Relaxed structures from a DFT study of these cases:
- tetrakis(dimethylamido)hafnium adsorbed on a full inhibitor layer of aniline (bound by aniline → C6H6N* + H*; 2.7 per nm²) on bare NiSi(010), in the setting Pnma, whose b is the shortest axis
- the reaction [C6H5N]H* + Hf(NMe2)4 → [C6H5N]Hf(NMe2)3* + HNMe2 (Hf(NMe2)4 = tetrakis(dimethylamido)hafnium) at a full inhibitor layer of aniline (bound by aniline → C6H6N* + H*; 2.7 per nm²) on bare NiSi(010), in the setting Pnma, whose b is the shortest axis
- the reaction Hf(NMe2)4 → C8H23HfN4* + H* (by C-H scission; Hf(NMe2)4 = tetrakis(dimethylamido)hafnium) at a full inhibitor layer of aniline (bound by aniline → C6H6N* + H*; 2.7 per nm²) on bare NiSi(010), in the setting Pnma, whose b is the shortest axis
- the reaction Hf(NMe2)4 → Hf(NMe2)3* + NMe2* (Hf(NMe2)4 = tetrakis(dimethylamido)hafnium) at a full inhibitor layer of aniline (bound by aniline → C6H6N* + H*; 2.7 per nm²) on bare NiSi(010), in the setting Pnma, whose b is the shortest axis
- tetrakis(dimethylamido)hafnium adsorbed on a full inhibitor layer of aniline (bound by aniline → C6H6N* + H*; 2.7 per nm²), less one molecule per cell, on bare NiSi(010), in the setting Pnma, whose b is the shortest axis
- the reaction [C6H5N]H* + Hf(NMe2)4 → [C6H5N]Hf(NMe2)3* + HNMe2 (Hf(NMe2)4 = tetrakis(dimethylamido)hafnium) at a full inhibitor layer of aniline (bound by aniline → C6H6N* + H*; 2.7 per nm²), less one molecule per cell, on bare NiSi(010), in the setting Pnma, whose b is the shortest axis
- the reaction Hf(NMe2)4 → Hf(NMe2)3* + NMe2* (Hf(NMe2)4 = tetrakis(dimethylamido)hafnium) at a full inhibitor layer of aniline (bound by aniline → C6H6N* + H*; 2.7 per nm²), less one molecule per cell, on bare NiSi(010), in the setting Pnma, whose b is the shortest axis
- the reaction Hf(NMe2)4 → C8H23HfN4* + H* (by C-H scission; Hf(NMe2)4 = tetrakis(dimethylamido)hafnium) at a full inhibitor layer of aniline (bound by aniline → C6H6N* + H*; 2.7 per nm²), less one molecule per cell, on bare NiSi(010), in the setting Pnma, whose b is the shortest axis

They can include metastable forms and reference structures, such as a clean host or a free molecule. Learned potentials proposed many of the starting structures, and made any amorphous part.

A slab (C26H45HfN7Ni40Si40), relaxed in r2SCAN+rVV10 with the first 32 atoms held:
159
Lattice="10.1792 0 0 0 11.0949 0 0 0 30" pbc="T T F"
Si 4.181 0.468 6
Si 9.271 0.468 6
Si 1.636 2.305 6
Si 6.726 2.305 6
Ni 5.048 3.819 6
Ni 10.138 3.819 6
Ni 2.503 4.502 6
Ni 7.593 4.502 6
Si 4.181 6.016 6
Si 9.271 6.016 6
Si 1.636 7.853 6
Si 6.726 7.853 6
Ni 5.048 9.367 6
Ni 10.138 9.367 6
Ni 2.503 10.049 6
Ni 7.593 10.049 6
Ni 2.586 1.045 7.674
Ni 7.676 1.045 7.674
Ni 0.041 1.728 7.674
Ni 5.131 1.728 7.674
Si 3.453 3.242 7.674
Si 8.543 3.242 7.674
Si 0.908 5.079 7.674
Si 5.998 5.079 7.674
Ni 2.586 6.593 7.674
Ni 7.676 6.593 7.674
Ni 0.041 7.276 7.674
Ni 5.131 7.276 7.674
Si 3.453 8.79 7.674
Si 8.543 8.79 7.674
Si 0.908 10.626 7.674
Si 5.998 10.626 7.674
Si 1.603 2.409 9.248
Si 4.229 0.394 9.289
Si 9.218 0.406 9.293
Si 6.74 2.316 9.323
Ni 5.06 3.838 9.324
Ni 2.509 4.554 9.34
Si 1.639 7.851 9.335
Ni 5.052 9.318 9.314
Ni 10.114 9.324 9.321
Ni 10.094 3.861 9.374
Ni 7.571 4.52 9.388
Si 4.212 6.038 9.351
Si 9.233 6.067 9.377
Si 6.745 7.795 9.395
Ni 2.492 10.01 9.361
Ni 7.559 10.002 9.395
Ni 2.557 1.032 10.701
Ni 0.026 1.675 10.877
Ni 5.167 1.719 10.949
Si 3.506 3.183 10.918
Ni 7.648 1.04 11.043
Si 8.5 3.148 10.99
Si 0.913 5.18 10.996
Ni 2.616 6.646 11.011
Si 0.811 10.632 10.966
Si 5.917 10.622 11.031
Si 5.986 5.098 11.101
Ni 0.08 7.285 11.076
Ni 5.146 7.274 11.071
Si 8.571 8.742 11.064
Si 3.547 8.83 11.079
Ni 7.7 6.616 11.192
Ni 10.164 3.717 12.318
Ni 2.461 4.393 12.378
Ni 7.531 10.055 12.443
Ni 2.425 10.209 12.388
Si 4.029 0.618 12.525
Si 1.721 2.245 12.453
Ni 7.596 4.411 12.506
Si 9.268 0.465 12.608
Ni 4.974 3.776 12.598
Si 4.1 5.905 12.612
Si 1.704 8.057 12.611
Ni 10.082 9.432 12.637
Si 6.696 2.289 12.72
Si 9.384 5.855 12.73
Si 6.602 7.966 12.74
Ni 4.954 9.583 12.753
H 9.393 1.14 13.946
H 2.121 7.525 13.947
H 4.142 6.394 14.026
H 8.485 8.571 14.299
C 6.396 1.664 14.513
H 7.609 5.547 14.53
C 10.03 6.306 14.486
C 6.417 7.346 14.546
N 9.471 8.706 14.53
N 4.838 3.545 14.636
H 7.589 10.969 14.56
H 0.524 4.281 14.679
N 4.73 9.115 14.718
H 3.746 8.848 14.783
H 3.844 3.54 14.862
H 5.208 4.427 14.999
C 6.922 0.522 15.131
C 6.983 6.206 15.132
C 10.03 7.548 15.145
H 1.645 10.642 15.144
C 0.507 5.26 15.153
H 9.524 9.499 15.164
H 4.825 9.996 15.225
C 5.494 2.423 15.271
C 5.531 8.078 15.347
H 1.112 1.193 15.514
H 2.828 0.77 15.606
C 1.809 0.408 15.821
H 9.327 3.3 16.285
C 6.595 0.166 16.434
C 1.162 5.427 16.367
C 0.474 7.72 16.377
H 9.2 1.551 16.471
C 6.758 5.86 16.459
C 5.167 2.09 16.581
C 5.31 7.76 16.683
H 1.657 4.581 16.835
H 0.435 8.701 16.844
H 7.228 4.973 16.87
H 7.026 10.368 16.876
C 9.007 2.51 16.977
C 1.143 6.67 16.988
H 2.523 9.232 17.044
H 7.917 2.581 17.098
H 4.464 2.712 17.129
N 1.644 0.06 17.214
C 5.726 0.965 17.173
C 5.939 6.658 17.251
H 4.62 8.358 17.267
H 3.651 10.536 17.452
C 2.627 10.167 17.614
H 1.633 6.82 17.944
H 5.482 0.712 18.198
N 9.7 2.573 18.251
H 5.768 6.411 18.293
H 9.644 4.68 18.41
Hf 0.447 0.834 18.692
H 2.535 9.919 18.679
H 8.818 8.567 18.896
H 3.189 1.791 19.049
C 9.398 3.778 18.987
H 8.325 3.836 19.235
H 0.337 8.953 19.196
H 7.118 10.339 19.299
N 9.217 10.603 19.351
C 9.493 9.19 19.504
H 7.671 0.892 19.658
C 7.889 10.929 19.821
H 9.962 3.803 19.921
C 2.989 1.633 20.114
N 1.641 1.14 20.311
H 3.744 0.923 20.49
H 3.158 2.59 20.631
H 9.383 8.867 20.551
H 7.775 10.716 20.896
C 1.36 0.883 21.706
H 0.35 0.487 21.824
H 2.064 0.151 22.133
H 1.441 1.797 22.313

A slab (C26H45HfN7Ni40Si40), relaxed in r2SCAN+rVV10 with the first 32 atoms held:
159
Lattice="10.1792 0 0 0 11.0949 0 0 0 30" pbc="T T F"
Si 4.181 0.468 6
Si 9.271 0.468 6
Si 1.636 2.305 6
Si 6.726 2.305 6
Ni 5.048 3.819 6
Ni 10.138 3.819 6
Ni 2.503 4.502 6
Ni 7.593 4.502 6
Si 4.181 6.016 6
Si 9.271 6.016 6
Si 1.636 7.853 6
Si 6.726 7.853 6
Ni 5.048 9.367 6
Ni 10.138 9.367 6
Ni 2.503 10.049 6
Ni 7.593 10.049 6
Ni 2.586 1.045 7.674
Ni 7.676 1.045 7.674
Ni 0.041 1.728 7.674
Ni 5.131 1.728 7.674
Si 3.453 3.242 7.674
Si 8.543 3.242 7.674
Si 0.908 5.079 7.674
Si 5.998 5.079 7.674
Ni 2.586 6.593 7.674
Ni 7.676 6.593 7.674
Ni 0.041 7.276 7.674
Ni 5.131 7.276 7.674
Si 3.453 8.79 7.674
Si 8.543 8.79 7.674
Si 0.908 10.626 7.674
Si 5.998 10.626 7.674
Si 1.603 2.41 9.247
Si 4.23 0.394 9.288
Si 9.218 0.406 9.293
Si 6.74 2.315 9.324
Ni 5.06 3.838 9.325
Ni 2.509 4.554 9.34
Si 1.638 7.851 9.334
Ni 5.051 9.318 9.315
Ni 10.113 9.323 9.321
Ni 10.094 3.861 9.374
Ni 7.571 4.52 9.391
Si 4.212 6.036 9.35
Si 9.234 6.065 9.377
Si 6.746 7.796 9.395
Ni 2.492 10.009 9.359
Ni 7.558 10.002 9.395
Ni 2.558 1.032 10.697
Ni 0.028 1.673 10.878
Ni 5.166 1.718 10.949
Si 3.504 3.181 10.919
Ni 7.648 1.038 11.044
Si 8.503 3.145 10.991
Si 0.915 5.178 10.998
Ni 2.616 6.647 11.011
Si 0.813 10.632 10.965
Si 5.917 10.623 11.033
Si 5.985 5.099 11.103
Ni 0.081 7.285 11.076
Ni 5.145 7.274 11.069
Si 8.57 8.74 11.064
Si 3.547 8.833 11.08
Ni 7.7 6.616 11.191
Ni 10.167 3.714 12.319
Ni 2.462 4.39 12.381
Ni 7.532 10.054 12.444
Ni 2.424 10.212 12.39
Si 4.025 0.623 12.529
Si 1.725 2.237 12.46
Ni 7.597 4.411 12.503
Si 9.27 0.464 12.609
Ni 4.974 3.775 12.599
Si 4.099 5.904 12.612
Si 1.705 8.057 12.61
Ni 10.083 9.431 12.636
Si 6.697 2.29 12.717
Si 9.385 5.853 12.728
Si 6.601 7.965 12.74
Ni 4.954 9.585 12.755
H 9.398 1.135 13.949
H 2.127 7.528 13.944
H 4.144 6.395 14.025
H 8.49 8.564 14.3
C 6.399 1.662 14.509
H 7.617 5.549 14.534
C 10.035 6.305 14.483
C 6.42 7.345 14.546
N 9.476 8.704 14.529
H 7.582 10.959 14.547
N 4.855 3.554 14.641
H 0.529 4.28 14.675
N 4.725 9.105 14.718
H 3.746 8.809 14.758
H 3.867 3.571 14.888
H 5.252 4.43 14.989
C 6.918 0.515 15.121
C 0.515 5.26 15.149
C 6.995 6.212 15.137
C 10.04 7.548 15.14
H 9.526 9.497 15.164
H 4.783 9.98 15.238
H 1.671 10.575 15.167
C 5.503 2.424 15.271
C 5.538 8.08 15.35
H 1.086 1.114 15.508
H 2.812 0.743 15.627
C 1.802 0.354 15.834
H 9.376 3.277 16.283
C 6.594 0.157 16.425
C 1.175 5.428 16.359
C 0.493 7.722 16.368
H 9.196 1.53 16.454
C 6.787 5.88 16.47
C 5.176 2.088 16.581
C 5.335 7.776 16.691
H 1.672 4.582 16.826
H 0.461 8.705 16.831
H 7.267 4.999 16.885
H 7.022 10.355 16.863
C 9.015 2.49 16.959
H 7.924 2.59 17.048
C 1.163 6.672 16.977
H 4.477 2.711 17.132
H 2.546 9.206 17.094
N 1.63 0.019 17.23
C 5.729 0.956 17.166
C 5.976 6.684 17.264
H 4.649 8.377 17.276
H 3.646 10.537 17.487
C 2.629 10.152 17.651
H 1.661 6.824 17.929
H 5.484 0.701 18.19
N 9.67 2.529 18.255
H 5.819 6.447 18.31
H 9.678 4.637 18.423
Hf 0.41 0.786 18.695
H 2.536 9.919 18.719
H 8.823 8.504 18.849
C 9.381 3.741 18.985
H 3.117 1.795 19.082
H 8.303 3.834 19.193
H 0.331 8.915 19.178
H 7.087 10.251 19.252
N 9.182 10.542 19.333
C 9.479 9.131 19.473
H 7.614 0.804 19.648
C 7.845 10.841 19.793
H 9.911 3.743 19.94
C 2.92 1.607 20.143
N 1.582 1.083 20.33
H 3.689 0.904 20.502
H 9.359 8.797 20.516
H 3.069 2.555 20.683
H 7.724 10.606 20.863
C 1.307 0.787 21.717
H 0.304 0.369 21.825
H 2.024 0.06 22.128
H 1.369 1.689 22.346

A slab (C26H45HfN7Ni40Si40), relaxed in r2SCAN+rVV10 with the first 32 atoms held:
159
Lattice="10.1792 0 0 0 11.0949 0 0 0 30" pbc="T T F"
Si 4.181 0.468 6
Si 9.271 0.468 6
Si 1.636 2.305 6
Si 6.726 2.305 6
Ni 5.048 3.819 6
Ni 10.138 3.819 6
Ni 2.503 4.502 6
Ni 7.593 4.502 6
Si 4.181 6.016 6
Si 9.271 6.016 6
Si 1.636 7.853 6
Si 6.726 7.853 6
Ni 5.048 9.367 6
Ni 10.138 9.367 6
Ni 2.503 10.049 6
Ni 7.593 10.049 6
Ni 2.586 1.045 7.674
Ni 7.676 1.045 7.674
Ni 0.041 1.728 7.674
Ni 5.131 1.728 7.674
Si 3.453 3.242 7.674
Si 8.543 3.242 7.674
Si 0.908 5.079 7.674
Si 5.998 5.079 7.674
Ni 2.586 6.593 7.674
Ni 7.676 6.593 7.674
Ni 0.041 7.276 7.674
Ni 5.131 7.276 7.674
Si 3.453 8.79 7.674
Si 8.543 8.79 7.674
Si 0.908 10.626 7.674
Si 5.998 10.626 7.674
Si 1.613 2.441 9.232
Si 4.24 0.389 9.274
Si 9.217 0.392 9.272
Si 6.726 2.335 9.315
Ni 5.032 3.85 9.348
Ni 2.502 4.568 9.325
Si 4.204 6.036 9.345
Si 1.632 7.839 9.334
Ni 5.052 9.315 9.31
Ni 10.117 9.31 9.315
Ni 10.113 3.879 9.402
Ni 7.573 4.53 9.392
Si 9.257 6.057 9.395
Si 6.747 7.785 9.396
Ni 2.496 10 9.354
Ni 7.56 9.991 9.401
Ni 2.571 1.044 10.643
Ni 0.026 1.678 10.836
Ni 5.132 1.747 10.931
Si 0.836 10.639 10.924
Ni 7.655 1.04 11.006
Si 8.519 3.151 10.967
Si 3.431 3.265 11.02
Ni 2.615 6.654 11.016
Ni 5.132 7.267 11.049
Si 8.589 8.702 11.049
Si 5.911 10.656 11.007
Si 1.038 5.084 11.135
Si 5.973 5.097 11.105
Ni 0.1 7.233 11.114
Si 3.544 8.84 11.092
Ni 7.69 6.602 11.201
Si 1.672 2.106 12.412
Ni 10.135 3.678 12.39
Ni 7.549 10.056 12.389
Ni 2.419 10.241 12.395
Si 4.019 0.663 12.529
Ni 7.596 4.394 12.476
Si 9.29 0.472 12.569
Ni 5.016 3.733 12.61
Si 4.059 5.829 12.574
Si 1.699 8.053 12.632
Ni 10.113 9.443 12.583
Si 6.736 2.259 12.685
Si 6.581 7.988 12.734
Ni 4.957 9.624 12.715
Ni 2.427 4.215 12.819
Si 9.354 5.855 12.756
H 9.41 1.115 13.933
H 4.207 6.461 13.906
H 2.002 7.513 14
H 8.531 8.835 14.115
C 6.511 1.617 14.485
H 7.289 5.505 14.524
C 6.296 7.402 14.548
N 9.493 8.798 14.489
H 7.644 10.886 14.49
N 5.016 3.52 14.633
C 9.611 6.334 14.612
N 4.721 9.261 14.686
H 4.004 3.555 14.805
H 3.718 9.096 14.771
H 1.287 2.419 14.881
N 2.24 4.278 14.862
H 9.484 4.248 15.04
H 5.386 4.403 14.989
C 7.029 0.465 15.089
C 6.736 6.212 15.138
H 9.596 9.606 15.096
H 4.917 10.155 15.136
C 9.666 7.597 15.232
C 5.657 2.401 15.267
H 3.137 6.119 15.347
C 5.442 8.185 15.333
C 1.767 3.172 15.52
C 9.594 5.236 15.486
C 2.703 5.249 15.833
H 2.753 0.382 15.87
H 2.599 2.596 16.096
H 0.956 3.481 16.311
C 6.728 0.112 16.4
H 3.48 4.831 16.506
H 1.876 5.591 16.472
C 6.452 5.879 16.457
H 1.946 10.014 16.455
C 5.376 2.086 16.596
C 9.773 7.728 16.621
C 5.164 7.883 16.664
H 7.121 10.283 16.816
C 2.597 10.852 16.753
H 6.829 4.949 16.869
C 9.615 5.361 16.869
H 9.807 8.728 17.048
H 3.571 10.434 17.036
C 5.906 0.935 17.166
H 4.727 2.741 17.173
C 5.694 6.74 17.243
H 4.499 8.527 17.23
H 9.305 1.343 17.279
C 9.731 6.621 17.447
H 9.514 4.484 17.499
H 8.161 2.562 17.841
N 2.015 0.502 17.856
Hf 1.627 2.473 17.953
H 5.673 0.676 18.194
C 8.939 1.859 18.176
H 5.491 6.506 18.283
H 9.747 6.742 18.525
H 1.009 9.917 18.659
H 8.451 1.102 18.806
H 1.696 5.054 18.777
N 10.017 2.528 18.883
H 3.401 5.438 18.997
C 1.696 10.717 18.968
N 2.923 3.379 19.171
C 2.595 4.784 19.352
H 2.602 10.232 19.361
H 4.987 3.507 19.579
H 1.227 0.177 19.783
H 4.266 1.9 19.779
H 8.803 4.003 19.785
C 4.09 2.968 19.915
C 9.544 3.232 20.051
H 2.39 5.018 20.406
H 0.192 3.719 20.57
H 9.056 2.546 20.759
H 3.969 3.165 20.99

A slab (C26H45HfN7Ni40Si40), relaxed in r2SCAN+rVV10 with the first 32 atoms held:
159
Lattice="10.1792 0 0 0 11.0949 0 0 0 30" pbc="T T F"
Si 4.181 0.468 6
Si 9.271 0.468 6
Si 1.636 2.305 6
Si 6.726 2.305 6
Ni 5.048 3.819 6
Ni 10.138 3.819 6
Ni 2.503 4.502 6
Ni 7.593 4.502 6
Si 4.181 6.016 6
Si 9.271 6.016 6
Si 1.636 7.853 6
Si 6.726 7.853 6
Ni 5.048 9.367 6
Ni 10.138 9.367 6
Ni 2.503 10.049 6
Ni 7.593 10.049 6
Ni 2.586 1.045 7.674
Ni 7.676 1.045 7.674
Ni 0.041 1.728 7.674
Ni 5.131 1.728 7.674
Si 3.453 3.242 7.674
Si 8.543 3.242 7.674
Si 0.908 5.079 7.674
Si 5.998 5.079 7.674
Ni 2.586 6.593 7.674
Ni 7.676 6.593 7.674
Ni 0.041 7.276 7.674
Ni 5.131 7.276 7.674
Si 3.453 8.79 7.674
Si 8.543 8.79 7.674
Si 0.908 10.626 7.674
Si 5.998 10.626 7.674
Si 1.613 2.441 9.232
Si 4.238 0.389 9.274
Si 9.217 0.391 9.272
Si 6.726 2.335 9.314
Ni 5.032 3.849 9.346
Ni 2.503 4.568 9.325
Si 4.204 6.036 9.343
Si 1.633 7.838 9.334
Ni 5.052 9.315 9.311
Ni 10.118 9.31 9.316
Ni 10.113 3.879 9.4
Ni 7.573 4.531 9.392
Si 9.256 6.059 9.395
Si 6.746 7.785 9.395
Ni 2.496 9.998 9.355
Ni 7.559 9.992 9.401
Ni 2.571 1.045 10.646
Ni 0.026 1.678 10.835
Ni 5.13 1.748 10.928
Si 0.837 10.64 10.926
Ni 7.654 1.04 11.004
Si 8.519 3.151 10.964
Si 3.432 3.268 11.018
Ni 2.614 6.65 11.017
Ni 5.132 7.266 11.049
Si 8.587 8.704 11.049
Si 5.909 10.659 11.007
Si 1.032 5.087 11.131
Si 5.973 5.096 11.103
Ni 0.097 7.235 11.112
Si 3.545 8.837 11.091
Ni 7.688 6.604 11.2
Si 1.672 2.12 12.408
Ni 10.133 3.68 12.389
Ni 7.547 10.058 12.387
Ni 2.423 10.234 12.393
Si 4.014 0.669 12.532
Ni 7.595 4.393 12.474
Si 9.29 0.472 12.567
Ni 5.014 3.731 12.608
Si 4.065 5.831 12.575
Si 1.698 8.051 12.63
Ni 10.113 9.443 12.583
Si 6.736 2.259 12.683
Si 6.579 7.99 12.734
Ni 4.956 9.626 12.715
Ni 2.426 4.229 12.814
Si 9.35 5.856 12.755
H 9.416 1.121 13.928
H 4.217 6.456 13.91
H 2.001 7.51 13.998
H 8.53 8.834 14.117
C 6.516 1.622 14.486
H 7.281 5.506 14.527
N 9.493 8.797 14.488
H 7.65 10.892 14.494
N 5.019 3.525 14.632
C 9.608 6.333 14.611
C 6.298 7.409 14.551
N 4.732 9.275 14.691
H 4.007 3.555 14.804
H 3.728 9.113 14.78
H 1.308 2.423 14.881
N 2.238 4.292 14.858
H 9.478 4.247 15.039
H 5.385 4.41 14.985
C 7.041 0.475 15.093
C 6.734 6.218 15.142
H 9.598 9.605 15.094
H 4.931 10.17 15.138
C 9.667 7.596 15.23
C 5.667 2.41 15.269
H 3.072 6.164 15.34
C 5.452 8.199 15.338
C 1.778 3.182 15.518
C 9.59 5.235 15.485
C 2.694 5.268 15.827
H 2.835 0.428 15.898
H 2.616 2.617 16.097
H 0.965 3.485 16.309
C 6.752 0.132 16.41
H 1.99 10.055 16.411
H 3.51 4.877 16.47
H 1.874 5.566 16.497
C 6.457 5.891 16.463
C 5.397 2.105 16.602
C 9.779 7.727 16.618
C 5.183 7.904 16.672
H 7.151 10.308 16.829
C 2.633 10.879 16.758
H 6.83 4.96 16.876
C 9.614 5.36 16.867
H 9.817 8.726 17.046
H 3.59 10.446 17.074
C 5.935 0.959 17.177
H 4.751 2.761 17.179
H 4.526 8.555 17.24
H 9.308 1.358 17.318
C 5.709 6.759 17.252
C 9.736 6.62 17.445
H 9.511 4.484 17.498
N 2.007 0.507 17.852
H 8.176 2.586 17.887
Hf 1.644 2.484 17.958
H 5.712 0.708 18.208
C 8.954 1.881 18.215
H 5.512 6.531 18.293
H 9.756 6.741 18.524
H 0.966 9.903 18.56
H 1.738 5.065 18.78
H 8.47 1.132 18.857
N 10.045 2.549 18.905
C 1.635 10.694 18.925
H 3.449 5.434 18.967
N 2.953 3.38 19.172
C 2.643 4.791 19.343
H 2.521 10.2 19.349
H 5.022 3.488 19.569
H 1.126 0.135 19.728
H 4.281 1.893 19.788
H 8.854 4.038 19.817
C 4.12 2.964 19.914
C 9.591 3.26 20.076
H 2.458 5.037 20.397
H 0.249 3.74 20.586
H 9.104 2.58 20.789
H 4.005 3.173 20.986

A slab (C26H45HfN7Ni40Si40), relaxed in r2SCAN+rVV10 with the first 32 atoms held:
159
Lattice="10.1792 0 0 0 11.0949 0 0 0 30" pbc="T T F"
Si 4.181 0.468 6
Si 9.271 0.468 6
Si 1.636 2.305 6
Si 6.726 2.305 6
Ni 5.048 3.819 6
Ni 10.138 3.819 6
Ni 2.503 4.502 6
Ni 7.593 4.502 6
Si 4.181 6.016 6
Si 9.271 6.016 6
Si 1.636 7.853 6
Si 6.726 7.853 6
Ni 5.048 9.367 6
Ni 10.138 9.367 6
Ni 2.503 10.049 6
Ni 7.593 10.049 6
Ni 2.586 1.045 7.674
Ni 7.676 1.045 7.674
Ni 0.041 1.728 7.674
Ni 5.131 1.728 7.674
Si 3.453 3.242 7.674
Si 8.543 3.242 7.674
Si 0.908 5.079 7.674
Si 5.998 5.079 7.674
Ni 2.586 6.593 7.674
Ni 7.676 6.593 7.674
Ni 0.041 7.276 7.674
Ni 5.131 7.276 7.674
Si 3.453 8.79 7.674
Si 8.543 8.79 7.674
Si 0.908 10.626 7.674
Si 5.998 10.626 7.674
Si 9.251 0.449 9.32
Si 4.171 0.46 9.332
Si 1.647 2.325 9.331
Si 6.731 2.303 9.329
Ni 5.045 3.812 9.33
Ni 10.122 3.82 9.35
Si 4.207 5.995 9.331
Si 9.235 6.027 9.346
Si 1.634 7.873 9.316
Ni 5.044 9.35 9.321
Ni 10.119 9.353 9.321
Ni 2.508 4.502 9.361
Ni 7.569 4.504 9.377
Si 6.741 7.824 9.369
Ni 7.572 10.033 9.368
Ni 2.488 10.053 9.356
Ni 2.606 6.61 10.95
Ni 7.67 1.036 11.033
Ni 2.565 1.075 11.015
Ni 0.059 1.706 10.967
Ni 5.172 1.724 10.987
Si 8.522 3.146 10.975
Si 3.494 3.174 11.026
Si 0.885 5.172 10.951
Ni 0.059 7.275 11.017
Ni 5.154 7.254 11.017
Si 3.485 8.745 11
Si 8.556 8.732 11.01
Si 5.947 10.648 11.009
Si 0.85 10.659 10.993
Si 5.975 5.098 11.062
Ni 7.696 6.611 11.129
Ni 10.102 3.826 12.358
Ni 2.412 4.461 12.363
Ni 7.613 4.459 12.443
Ni 7.529 10.007 12.429
Ni 2.443 10.064 12.388
Si 4.142 0.423 12.537
Si 9.263 0.426 12.587
Ni 5.009 3.826 12.608
Si 4.094 5.919 12.58
Si 1.665 7.952 12.573
Ni 4.982 9.397 12.574
Ni 10.081 9.387 12.559
Si 1.59 2.345 12.725
Si 6.748 2.34 12.688
Si 9.345 5.959 12.719
Si 6.643 7.867 12.728
H 4.247 0.931 13.922
H 1.978 7.419 13.936
H 9.461 0.997 13.963
H 4.066 6.43 13.985
H 8.488 8.805 14.238
H 1.682 10.582 14.259
H 7.642 10.941 14.416
C 6.517 1.676 14.466
C 9.819 6.421 14.528
N 9.483 8.85 14.487
N 4.702 9.054 14.549
C 6.392 7.295 14.551
H 3.707 8.843 14.629
C 1.917 2.157 14.692
H 3.013 2.222 14.683
N 5.036 3.596 14.673
H 7.589 5.511 14.7
H 10.096 4.333 14.857
H 5.639 4.397 14.875
C 6.958 0.464 15.002
H 4.851 9.963 14.99
H 1.542 3.124 15.051
H 4.139 3.815 15.1
H 9.604 9.669 15.078
C 5.592 2.394 15.238
C 6.923 6.189 15.228
C 9.87 7.667 15.176
C 10.175 5.318 15.311
C 5.444 8.04 15.261
C 2.003 10.907 15.28
H 3.098 10.891 15.294
N 1.489 1.117 15.611
H 8.937 2.154 15.898
H 1.635 10.145 15.973
C 6.526 11.075 16.233
C 5.124 1.916 16.457
C 6.592 5.898 16.549
C 0.117 7.795 16.495
H 8.522 3.735 16.565
C 0.406 5.427 16.632
C 5.103 7.769 16.581
H 6.897 10.125 16.603
C 8.631 2.671 16.81
C 5.593 0.709 16.962
H 4.369 2.463 17.005
H 7.027 5.032 17.034
H 0.128 8.783 16.951
H 7.649 2.29 17.106
H 4.348 8.378 17.07
H 0.62 4.531 17.202
C 0.483 6.678 17.229
C 5.695 6.703 17.242
H 2.796 4.203 17.257
Hf 1.162 1.485 17.614
H 5.232 0.349 17.92
N 9.606 2.473 17.862
H 3.016 10.515 18.075
C 3.041 3.935 18.289
H 5.436 6.481 18.271
H 0.793 6.78 18.264
H 2.088 9.024 18.275
H 4.134 4.019 18.398
N 2.569 2.608 18.626
N 1.005 10.823 18.622
C 2.224 10.042 18.674
H 9.116 4.236 18.926
H 2.598 4.708 18.938
C 9.228 3.151 19.083
H 9.876 9.254 19.182
H 9.242 10.895 19.387
H 8.265 2.776 19.464
C 10.141 10.283 19.466
H 2.609 9.947 19.701
C 3.061 2.224 19.936
H 9.981 3.002 19.862
H 4.162 2.179 19.959
H 2.678 1.244 20.228
H 0.269 10.255 20.523
H 2.756 2.945 20.712
